{"compound": "Ca2Au6Si", "space_group": "Fm-3m", "system": "(110) surface", "method": "r²SCAN", "E_vac − EF [eV]": 4.18}
{"compound": "rhombohedral Br6HfNi", "space_group": "R3, rhombohedral", "method": "r²SCAN+U", "remark": "the magnetic order is undecided", "largest site-resolved magnetic moment [μB]": 1.64, "spontaneous magnetization [T]": 0.10, "energy gain of the FM state over the most stable alternative spin configuration [meV per magnetic atom]": 0.0}
{"compound": "MnP-type NiSi", "space_group": "Pnma, orthorhombic", "system": "(012)-oriented surface, spin-restricted", "method": "r²SCAN", "surface energy per unit area [J/m^2]": 1.81}
{"compound": "monoclinic GeTb5Te4", "space_group": "C2/m, monoclinic", "system": "element: Te", "method": "r²SCAN+rVV10, harmonic", "RMS displacement of Te along one axis at 298 K (r2SCAN+rVV10) [Å]": 0.0885}